{"compound": "orthorhombic Sb2SSeI2", "space_group": "Pmn21, orthorhombic", "system": "biaxial ε∥ = -3%, (001) plane", "method": "PBE+D3(BJ)", "calculated band gap Eg [eV]": 1.35}
{"compound": "orthorhombic Sn2CSi5", "space_group": "Cmm2, orthorhombic", "method": "DFT (LDA)", "remark": "doubtful: it includes the strain energy of another functional's geometry", "formation energy from the elements [eV per atom]": 0.35}
{"compound": "CsCl-type GaIr", "space_group": "Pm-3m, cubic", "system": "at the lattice parameters of IrAl", "method": "SevenNet-0 (machine-learned potential)", "longitudinal wave velocity of the polycrystalline aggregate [km/s]": 4.279, "polycrystalline transverse sound velocity [km/s]": 1.335, "Debye temperature from elastic wave velocities [K]": 188.9}
{"compound": "orthorhombic Zr2CaPbO6", "space_group": "Cmmm, orthorhombic", "method": "DFT (PBE)", "me* [m_0]": 0.67}
{"compound": "SrSn3O4", "space_group": "Cm", "system": "on the lattice of BaSn3O4", "method": "rev-vdW-DF2", "calculated lowest direct band-gap energy E_dir [eV]": 0.830}
{"compound": "tetragonal FeMn3La4Si4", "space_group": "I-42m, tetragonal", "method": "PW91", "net magnetization [Bohr magnetons per atom]": 0.43}
{"compound": "cubic GeTiO3", "method": "SevenNet-0 (machine-learned potential)", "lowest q = 0 optical phonon frequency ν_opt (minus sign if imaginary) [1/cm]": -308.2}
{"compound": "tetragonal ordered ZrGe0.5Si0.5O4", "space_group": "I-4, tetragonal", "system": "biaxial ε∥ = -1%, (001) plane", "method": "DFT (PBEsol)", "energy relative to the unstrained structure [meV per atom]": 3.095, "average in-plane stress (tensile positive) [GPa]": -4.939}